First-principles data

When a Zn atom (bonded to 4 O; 3.15 Å from the defect) at an O vacancy (charge 0; the missing O was bonded to 2 In, 1 Ga and 1 Zn; nearest metals In at 1.8 Å, Zn at 1.9 Å, Ga at 2.2 Å, In at 2.7 Å and Zn at 3.2 Å) in non-crystalline InGaZnO4 is calculated with HSE06 on r²SCAN geometries (remark: such values missed their lab check; a learned potential made the glass), the quadrupole coupling C_Q of ⁶⁷Zn is 23.5 MHz. We ran PBEsol + Landauer transport on Mo on the Al site at the Σ3 (112)[1-10] symmetric tilt grain boundary of CsCl-type NiAl (1.24 solute atoms per nm²) (remark: the same calculation in r2SCAN missed its lab check on pure metals' clean boundaries; may not be converged) and found that its specific resistance added to the clean boundary's is 0.314 fΩ m², its specific resistance is 0.594 fΩ m², its mean electron reflection probability is 38.4 % and its Landauer conductance per area is 0.6467 ×10¹⁵ S/m². We ran RPBE//r²SCAN+rVV10 on the reaction Al(py)* + 3 F* → Al vacancy + AlF3(py)(g) (py = pyridine) at a top Al atom (originally bonded to 5 F) on (11-20) face of alpha-AlF3 (1.39 nm² cell) (remark: not checked against measurements) and found that its desorption energy of the etch product is 1.72 eV. We ran DFT-PBEsol on polar orthorhombic (Pca21) ZrO2 with Ti on 25% of the cation sites (stress-free, one quasi-random Zr24Ti8O64 cell, uniform polarization reversal with the polar and spacer layers swapping roles) (remark: not checked against measurements) and found that its energy of the reversed state relative to the start, with the dopants left in place is -13.6 meV per formula unit and its spontaneous polarization (half the charge switched along c) is 45.9 μC/cm². We ran HSE06 ΔSCF on r²SCAN+rVV10 geometries on a C atom (in C13H17HfO; bonded to 3 H and C; one of 2 alike) of the adsorbed product of the step O-H* + Hf(MeCp)2Me(OMe) → O-Hf(MeCp)2(OMe)* + CH4 on α-cristobalite SiO2(101) with 4.9 Q³ silanols/nm² (coverage 0.61 per nm²) (remark: not checked against measurements; the product may have lower forms) and found that its core-level C 1s binding-energy shift (relative to C bonded to 3 H and C in gaseous Hf(MeCp)2Me(OMe)) is -0.18 eV. We ran r²SCAN with HSE06 band edges on a Gd-for-Al substitution (Gd_Al) in wurtzite aluminum nitride (space group P63mc, no. 186) (with the pure elements as reservoirs) (remark: not converged with the cell's size; the guest's 4f shell is frozen; not checked against measurements) and found that its formation energy with Fermi level in mid gap is 1.94 eV and its most stable charge with Fermi level in mid gap is 0.00 e. We ran HSE06-D3(BJ)//r²SCAN+rVV10 on the etch step (*N)ZrF3 + HF(g) → *NH + ZrF4(g) (HF breaking the last Zr-N back bond; once the site has reacted with 2 HF; Zr in place of the reacting Si atom; the site also has a dative bond to *NH2) on β-Si3N4(0001) slab capped with 6.0 NH2/nm² and 6.0 NH/nm² (1.50 nm² cell) and found that its lowest unoccupied level of the slab (after the step, with any gaseous product gone, relative to vacuum) is -0.73 eV. When PtBr3 (space group R-3) is calculated with r²SCAN+rVV10//rev-vdW-DF2 (remark: on a k-mesh that can miss the band edges), the calculated band gap is 1.08 eV. When tetragonal Hf0.5Zr0.5O2:Si (P42/nmc, Si at 18.8% of cations) (stress-free, one quasi-random Hf13Zr13Si6O64 cell) is calculated with r²SCAN+rVV10 (remark: not checked against measurements; the tetragonal cell is distorted, and is tetragonal only on average), the shortest edge of the pseudocubic cell is 4.971 Å, the middle edge of the pseudocubic cell is 5.015 Å and the longest edge of the pseudocubic cell is 5.241 Å. When a free-standing (101) film of 5 cation layers cut from tetragonal (P42/nmc) HfO2 (indexed on a 3.6 × 3.6 × 5.2 Å cell, with 2 × (O replaced by NH) on each face per 45 Å² cell) is calculated with r²SCAN on r²SCAN+rVV10 geometries (remark: not checked against measurements; it may have no barrier to the lower form; sensitive to the arrangement of H; only metastable), the magnitude of the difference between its faces' vacuum levels is 0.00 eV. When gaseous Ru(CO)4(NMe3) is calculated with PBE0-D3(BJ), the dipole moment is 5.33 D, the HOMO energy is -6.20 eV, the calculated HOMO-LUMO gap is 4.64 eV, the zero-point energy is 412.5 kJ/mol, the standard entropy at 298 K is 508 J/(mol K) and the harmonic wavenumber of the strongest infrared band is 2044 cm-1. We ran B2GP-PLYP-D3(BJ)//ωB97X-D3(BJ) on the gas-phase dissociative ionization e⁻ + LaCl2(OiPr) → LaCl2 + OiPr⁺ (rearranged) + 2 e⁻ (remark: not checked against measurements) and found that its thermochemical threshold energy at 0 K is 10.64 eV. When ZnEt2 adsorbed on bare Al(111) (coverage 0.91 per nm², intact) is calculated with r²SCAN+rVV10 (remark: at best metastable, as a reacted form is lower in r2SCAN+rVV10; some Bader basins are ill defined), the net Bader charge on the adsorbate is -0.53 e. When the surface reaction NH2(ads) + O(ads) → NH(ads) + OH(ads) on Mo/N-terminated β-Mo2N(001) is calculated with rev-vdW-DF2, the N-H distance in the transition state (breaking bond) is 1.96 Å, the H-O distance in the transition state (forming bond) is 1.00 Å, the magnitude of the transition state's imaginary frequency (rigid slab) is 53 cm-1, the net Bader charge on the adsorbate in the transition state is -1.39 e and the zero-point correction to the forward barrier is -0.08 eV. When a C atom (bonded to 3 H and C) of intact adsorbed MeCHO on pristine Mo(110) (coverage 0.89 per nm²) is calculated with RPBE ΔSCF on r²SCAN+rVV10 geometries, the core-level C 1s binding energy (from the Fermi level, calibrated to one measured line) is 284.73 eV. When polar orthorhombic (Pca21) HfO2 with La on 12.5% of the cation sites and F on 6.25% of the anion sites (stress-free, one quasi-random Hf28La4O60F4 cell) is calculated with DFT-PBEsol (remark: not checked against measurements), the lattice constant a is 5.296 Å, the lattice constant b is 5.095 Å and the lattice constant c is 5.151 Å. We ran HSE06 on r²SCAN geometries on the (111) intrinsic stacking fault in indium arsenide (space group F-43m, no. 216) (in a short supercell) (remark: the same calculation in r2SCAN missed its lab check on alloys) and found that its fault energy is 25.6 mJ/m². We ran a collision-limit estimate on PBE0-D3(BJ) on the gas-phase reaction Si2Cl6 → SiCl3 + SiCl3 (remark: not checked against measurements) and found that its log10 of an upper bound on the high-pressure rate constant in s⁻¹ (200 °C) is -14.2, its log10 of an upper bound on the high-pressure rate constant in s⁻¹ (300 °C) is -8.2 and its log10 of an upper bound on the high-pressure rate constant in s⁻¹ (400 °C) is -4.0. When the O–vacancy complex in tungsten (space group Pm-3n, no. 223) (the lowest of the inequivalent W sites, O next to 4 W, including the vacancy's formation, O taken from O2 gas) is calculated with DFT-r2SCAN (remark: not checked against measurements), the solution energy (without zero-point energy) is 1.69 eV and the solution energy (with zero-point energy) is 1.71 eV. We ran r²SCAN-D4//ωB97X-D3(BJ) on the gas-phase dissociative ionization e⁻ + WMe5 → WMe4 + CH3⁺ + 2 e⁻ (remark: not checked against measurements) and found that its thermochemical threshold energy at 0 K is 11.72 eV. We ran r²SCAN+rVV10 on t-Hf0.5Zr0.5O2:Sc (P42/nmc) with 18.8% Sc on the cation sublattice and 4.69% charge-compensating V_O on the O sublattice (stress-free, one quasi-random Hf13Zr13Sc6O61 cell) (remark: not checked against measurements; the tetragonal cell is distorted, and is tetragonal only on average; nearer to cubic than to tetragonal) and found that its Hill bulk modulus is 206 GPa and its Hill shear modulus is 59 GPa. When gaseous SbH2(tBu)⁻ (doublet, anion of: (tert-butyl)dihydridoantimony) is calculated with ωB97X-D3(BJ) (remark: the ion is at best metastable), the highest Hirshfeld spin population on one lone H on the central Sb is 0.13 and the Hirshfeld spin population on the tert-butyl ligand is 0.33. When a Ti atom (bonded to 5 N at 2.00 to 2.14 Å and 1 H at 2.22 Å; bonded to the added H; in the electrode's outer plane against the amorphous HfO2) at H on O's site (2.1 Å into the amorphous HfO2 from the electrode's outer plane) in a stack of MIM capacitor with TiN(001) electrodes, amorphous HfO2 and amorphous SiO2 dielectrics and 1.7 added O per nm² is calculated with DFT-r2SCAN (remark: one small model of the interface), the Bader charge of Ti (ground state) is 1.84 e. When the reaction N-H* + GeCl4 → N-GeCl3* + HCl on amorphous Si2N2O surface model with NH2, OH and NH groups at respective areal densities of 1.7, 3.4 and 3.4 nm⁻² (1.18 nm² cell) is calculated with r²SCAN+rVV10 (remark: its edge-sharing tetrahedra may be unusually reactive; one patch of a glass that a learned potential made; the slab has a lower form), the length of the new Ge-N bond in the product is 1.78 Å. We ran r²SCAN (VASP) on substitutional Al on the C site at the (5,3) triple Shockley stacking fault on the (0001) plane in silicon carbide (space group P63mc, no. 186) (4H polytype, Zhdanov numbers counted towards the Si face, charge -1) and found that its Bader charge of Al (on the site nearest the fault plane) is 1.9 e, its shortest Al-Si distance (on the site nearest the fault plane) is 2.178 Å, its displacement of Al off its site (on the site nearest the fault plane) is 0.03 Å, its Bader charge of Al (far from the fault) is 1.9 e, its shortest Al-Si distance (far from the fault) is 2.175 Å and its displacement of Al off its site (far from the fault) is 0.01 Å. We ran ωB97X-D3(BJ) on the product complex of the gas-phase reaction Si(CH3)3(N(CH3)2) + Si(NH2)(OSiH3)3 → Si(CH3)3(NHSi(OSiH3)3) + HN(CH3)2 (singlet; second reactant: a molecular model of an amino group on oxide; surface modeled: silicon oxynitride) and found that its H-N distance (bond that the reaction forms) is 1.01 Å and its H-N Mayer bond order (bond that the reaction forms) is 0.97. We ran r²SCAN-D4//ωB97X-D3(BJ) on gaseous AsH2(iPr) (name: isopropylarsine) and found that its adiabatic ionization energy is 8.54 eV. When Hf_Ru in RuSi(110) (CsCl type, Ru/Si termination, depth 4.2 Å) is calculated with RPBE on rescaled rev-vdW-DF2 geometries (remark: the same calculation in rev-vdW-DF2 missed its lab check on pure metals), the substitution energy (Hf taken from solid Hf, Ru returned to solid Ru) is 1.68 eV. We ran r²SCAN+rVV10 on one H2O molecule in glassy Ta2O5 (at one cell's lowest site, centred 2.19 Å from the nearest atom of the undisturbed glass, closest contact H to O 2.04 Å, at rest) (remark: a learned potential made the glass; for the intact gas, which may also react with the glass) and found that its Bader charge of the molecule is 0.05 e, its longest bond length in the molecule is 0.982 Å, its largest displacement of an atom of the glass is 0.44 Å and its strain energy of the glass is 0.62 eV. When Si-H oxidation of SiHF2-H by CH3COOOH(aq) (3 further explicit waters, etchant at 1 mol/L, multistep oxidation) is calculated with LC-ωPBE-D3(BJ)/SMD//B3LYP-D4 (remark: this method missed its lab check), the Gibbs energy of the reactant complex relative to the separated reactants (25 °C) is 28.8 kJ/mol, the Gibbs energy of the first transition state relative to the separated reactants (Si-O forms and H transfer, 25 °C) is 26.7 kJ/mol, the Gibbs energy of the intermediate relative to the separated reactants (adduct, 25 °C) is 28.0 kJ/mol, the Gibbs energy of the second transition state relative to the separated reactants (H-O forms, Si-H breaks, O-O breaks and H transfer, 25 °C) is 95.7 kJ/mol and the Gibbs energy of the product complex relative to the separated reactants (25 °C) is -441.1 kJ/mol. We ran PBE0-D3(BJ) on gaseous Hf(NEtMe)4 and found that its dipole moment is 0.15 D, its HOMO energy is -5.69 eV, its calculated HOMO-LUMO gap is 5.45 eV, its zero-point energy is 1152.6 kJ/mol, its standard entropy at 298 K is 720 J/(mol K) and its harmonic wavenumber of the strongest infrared band is 2961 cm-1. We ran ωB97M-V//r²SCAN+rVV10 on the ligand transfer F* + Ga(NMe2)3 → NMe2* + GaF(NMe2)2, which hands NMe2 to a top Zr atom (originally bonded to 5 F and 3 O) on fluorinated (-111) facet of m-ZrO2 carrying 18.0 F per square nanometre (1.33 nm² cell) (remark: not checked against measurements; the starting site has a lower form; the surface is metastable, as it has a lower form) and found that its reaction energy (from the separated reactants to the separated products, in the surface's lowest form found) is 0.29 eV.